{"formula": "La3MgCu2", "sg": "P4/mmm", "xc": "r²SCAN", "width of the photon-energy range with hyperbolic dispersion [eV]": 0.00, "mean imaginary dielectric constant ε₂ due to interband transitions at wavelengths of 800 to 2500 nm": 32}
{"formula": "TmNiAl", "sg": "P-62m", "xc": "r²SCAN", "PDOS(EF) of thulium 5d orbitals per eV per atom of Tm": 0.77, "PDOS(EF) of nickel 3d orbitals per eV per atom of Ni": 0.47, "PDOS(EF) of aluminum 3p orbitals per eV per atom of Al": 0.61}
{"formula": "Co3Zn2Ge2", "sg": "R-3m", "xc": "r²SCAN", "total magnetic moment per atom [μB/atom]": 0.00}
{"formula": "K3CaMn2Br9", "sg": "P-3m1", "xc": "r2SCAN+U+rVV10", "electron band mass [m_0]": 1.30}
{"formula": "Cu8Ge2As", "sg": "Immm", "xc": "r²SCAN", "width of the photon-energy range with hyperbolic dispersion [eV]": 0.00, "mean imaginary dielectric constant ε₂ due to interband transitions at wavelengths of 800 to 2500 nm": 31}
{"formula": "MnAl2I6Br2", "sg": "C2/m", "xc": "HSE06", "magnitude of the largest Mn magnetic moment within atomic spheres [Bohr magnetons]": 4.59}
{"formula": "RbPuSiS4", "sg": "P-1", "xc": "r2SCAN+rVV10", "hole effective mass at 6° from the normal to the ac plane [m_0]": 14, "hole effective mass at 6° from the a axis [m_0]": 37}
{"formula": "CsK2TeF", "sg": "P4/mmm", "xc": "r2SCAN+rVV10", "number of electrons in occupied 5p states per Te atom": 5.3, "DOS-weighted average of E − E_VBM over occupied Te 5p states [eV]": -0.59, "number of electrons in occupied 2p states per F atom": 5.8, "DOS-weighted average of E − E_VBM over occupied F 2p states [eV]": -4.29}
{"formula": "K2HgSnI4", "sg": "C2/m", "xc": "r2SCAN+rVV10", "nearest-neighbour bond length d(Sn–I) [Å]": 3.14, "nearest-neighbour bond length d(K–I) [Å]": 3.46, "nearest-neighbour bond length d(K–Hg) [Å]": 3.74}
{"formula": "CmHPo", "sg": "P-6m2", "xc": "r²SCAN", "hole effective mass in the ab plane [m_0]": 0.48, "hole effective mass along [001] [m_0]": 2.0}
{"formula": "BaIrV2O8", "sg": "P-3", "xc": "r²SCAN", "Néel temperature [K]": 13, "magnetic ordering temperature in the mean-field approximation [K]": 20, "paramagnetic Curie temperature θp [K]": 18, "bandwidth of spin-wave excitations [meV]": 15, "highest magnon speed [km s⁻¹]": 1.4, "smallest spin wave velocity [km s⁻¹]": 0.63}
{"formula": "Sc3IrZn", "sg": "Cmcm", "xc": "r²SCAN", "single-crystal elastic constant C11 [GPa]": 169, "single-crystal elastic constant C12 [GPa]": 67.4, "single-crystal elastic constant C13 [GPa]": 59.8, "single-crystal elastic constant C22 [GPa]": 120, "single-crystal elastic constant C23 [GPa]": 69.0, "single-crystal elastic constant C33 [GPa]": 169}
{"formula": "Bi4O5Br2", "sg": "P21", "xc": "r²SCAN", "electron band mass [m_0]": 0.55}
{"formula": "Sr3Nb2MoO9", "sg": "P-3m1", "xc": "r2SCAN+U", "mean atoms-in-molecules (AIM) basin volume for Sr [Å^3]": 16.7, "mean atoms-in-molecules (AIM) basin volume for Nb [Å^3]": 9.1, "mean atoms-in-molecules (AIM) basin volume for Mo [Å^3]": 11.4, "mean atoms-in-molecules (AIM) basin volume for O [Å^3]": 13.2}
{"formula": "CsBiCuBr6", "sg": "P1", "xc": "r2SCAN+U+rVV10", "main component Vzz of the EFG tensor at Cs [×10²¹ V/m²]": 1.92, "ηQ(Cs)": 0.65, "Cs quadrupolar coupling constant CQ (absolute value) [MHz]": 0.159, "Cs NQR frequency ν_NQR (highest line) [MHz]": 0.033, "main component Vzz of the EFG tensor at Bi [×10²¹ V/m²]": -12.8, "ηQ(Bi)": 0.93}
{"formula": "BaAu2In5", "sg": "C2/m", "xc": "r²SCAN", "imaginary part of the dielectric constant due to interband transitions at 3 eV": 12, "imaginary part of the dielectric constant due to interband transitions at 5 eV": 3.3}
{"formula": "Y6BiSb3Te2", "sg": "C2/m", "xc": "r2SCAN+rVV10", "calculated Eg^SOC [eV]": 0.00}
{"formula": "Cu2MnTi3(PO4)6", "sg": "P1", "xc": "r2SCAN+U", "current spin polarization [%]": 100}
{"formula": "GaCrF6", "sg": "R-3", "xc": "r2SCAN+U", "mean atoms-in-molecules (AIM) basin volume for Ga [Å^3]": 6.4, "mean atoms-in-molecules (AIM) basin volume for Cr [Å^3]": 7.5, "mean atoms-in-molecules (AIM) basin volume for F [Å^3]": 13.2}
{"formula": "WMo3Te2Se6", "sg": "P-6m2", "xc": "r2SCAN+rVV10", "number of electrons in occupied 5p states per Te atom": 4.0, "DOS-weighted average of E − E_VBM over occupied Te 5p states [eV]": -3.26, "number of electrons in occupied 4p states per Se atom": 4.2, "DOS-weighted average of E − E_VBM over occupied Se 4p states [eV]": -3.86}
{"formula": "SrSn2Bi", "sg": "P4/mmm", "xc": "r2SCAN+rVV10", "atomic volume [Å3/atom]": 29.4}
{"formula": "Magnéli phase V6O11", "xc": "r2SCAN+U", "effective mass of holes at 14° to the b-axis [m_0]": 2.8, "hole effective mass at 15° from the normal to the bc plane [m_0]": 9.2, "hole effective mass at 4° from the c* axis [m_0]": 12}
{"formula": "Cr2MnZnN", "sg": "Amm2", "xc": "r²SCAN", "K0 [GPa]": 125}
{"formula": "Y4Ga6Al7", "sg": "Im-3m", "xc": "r²SCAN", "G [GPa]": 35.5, "Young's modulus (Y) [GPa]": 92.6, "Poisson's ratio": 0.31, "ρ_calc [g cm⁻³]": 4.95, "bulk modulus (K) [GPa]": 79.3, "universal anisotropy index A^U": 0.36}